r2SCAN run on KCuZrS3 (space group Cmcm) finished: crystal density = 3.71 g/cm^3, signed distance to the hull of all other phases (positive above) = -73 meV/atom, atomization energy per atom = 4.71 eV atom⁻¹
r²SCAN+rVV10 run on PbS2 (space group P63mc) finished: κ_ph,a (300 K, r2SCAN BTE) = 5.43 W/(m K), lattice thermal conductivity along the b axis at room temperature (BTE, r2SCAN) = 5.43 W/(m K), κ_L along c at room temperature (r2SCAN-BTE) = 1.15 W/(m K), phonon mean-free-path at a normalised accumulated thermal conductivity of 0.5 at room temperature (Peierls–Boltzmann equation, r²SCAN) = 26.2 nm, r2SCAN-BTE orientationally averaged lattice thermal conductivity at room temperature in the isotopically pure limit = 4.02 W/(m K), proportion of heat-carrying phonon scattering due to four-phonon interactions in an r2SCAN BTE calculation at room temperature = 7.4 %
r2SCAN run on Ga2Se5 (space group C2/m) finished: calculated Kane energy parameter of the lowest vertical band-to-band transition = 0.53 eV
r2SCAN run on SrCa2P2 (space group P-3m1), (10-11) surface finished: specific surface energy = 0.57 J m-2
r2SCAN run on CaBi3O7 (space group No. 62) finished: enthalpy of formation = -1.42 eV atom⁻¹
r2SCAN run on Y2Ga3 (space group Cmcm) finished: root-mean-square band velocity at E_F = 4.59 10⁵ m/s, plasma frequency ω_p along a = 3.16 eV, b-axis plasma energy ħω_p = 1.99 eV, plasma frequency ω_p along c = 3.93 eV
r2SCAN run on BaAg2F4 (space group No. 62) finished: net magnetic moment μ = 0.00 Bohr magnetons per atom
r2SCAN run on orthorhombic MgSnN2 finished: enthalpy of formation = -0.50 eV atom⁻¹
r2SCAN run on Ta2Nb3Mo2(105) (space group No. 107) finished: specific surface energy = 2.73 J m-2
AMSET without the carriers' screening of phonons (r²SCAN's bands fitted to HSE06's, with spin-orbit coupling) run on Ba5In4Te4S7 (space group No. 44) finished: electron mobility at 600 K (AMSET) = 31 cm² V⁻¹ s⁻¹, (S²σ)_max (n-type, T = 600 K, AMSET) = 2.2 μW/(cm K²), Seebeck coefficient calculated with AMSET at 600 K and an electron concentration of 10¹⁹ cm⁻³ = -213 μV/K, peak n-type ZT at 600 K with an assumed lattice thermal conductivity = 0.12, second-best-axis μ_n at 600 K computed with AMSET = 18 cm² V⁻¹ s⁻¹, inverse electron lifetime due to polar phonons in the impurity-free crystal at 600 K = 203.8 per ps
r²SCAN+rVV10 run on Mg2GeSiN4 (space group Pc) finished: enthalpy of formation = -1.10 eV atom⁻¹
r²SCAN+U+rVV10 run on Sr4CoSbO8 (space group No. 65) finished: calculated min. direct gap = 1.88 eV
HSE06, on the structure from r²SCAN run on KSc2F7 (space group No. 65) finished: ε_∞ (HSE06) = 2.18
r2SCAN run on MnSc4S7 (space group No. 8) finished: atomic volume = 19.1 Å³/atom
the Bethe-Salpeter equation for an X-ray absorption spectrum (on r²SCAN's bands) run on Lu(OH)2Cl (space group No. 11) finished: Bethe–Salpeter Cl 1s photoabsorption cross section at the lowest-energy peak = 0.24 Mb
r²SCAN with the coupling to phonons run on Ba12Pd5Cu (space group No. 12) finished: γ (r2SCAN) = 30.64 mJ/(mol K²)
r2SCAN run on TmPtGe2 (space group No. 71) finished: hyperbolic bandwidth = 0.00 eV, CIELAB chroma C*_ab = 0.0, CIELAB L* = 75, CIELAB red–green component = 0.00, CIELAB b* = 0.0, minimum plasma energy over polarizations = 2.41 eV
r2SCAN run on Cu2CdSiTe2S2 (space group No. 5) finished: lattice contribution to the thermal conductivity at room temperature, maximized over direction (Boltzmann equation, r2SCAN functional) = 3.90 W/(m K)
r2SCAN run on Hf2Si (space group No. 140) finished: twice the first moment of the Eliashberg function α²F(ω) in r2SCAN = 105 meV², electron-phonon-coupling-weighted log-average phonon energy = 16.7 meV
phonons at Γ and the response to a field (r²SCAN+rVV10) run on Cd4BeTe5 (space group I-4) finished: ε_static as supplied to AMSET = 10.4, ħω_po = 21 meV
r²SCANh run on Rb2SbB3O8 (space group P21/c) finished: calculated min. direct gap = 5.63 eV, crystal density = 4.04 g/cm^3, signed distance to the hull of all other phases (positive above) = -11 meV/atom
r²SCAN+rVV10 run on PdTe5 (space group No. 10) finished: crystal density = 7.19 g/cm^3, signed distance to the hull of all other phases (positive above) = 29 meV/atom, atomization energy per atom = 2.97 eV atom⁻¹, N(E_F) = 0.38 per eV per atom
r²SCANh, of the electrons alone, at long wavelengths run on Ca5ZnO6 (space group No. 12) finished: optical anisotropy Δn = 0.003, index of refraction (n) = 1.892
r²SCAN+rVV10 run on Lu2MgSe4 (space group Fd-3m), (100) surface, another cut (remark: may be polar) finished: specific surface energy = 0.88 J m-2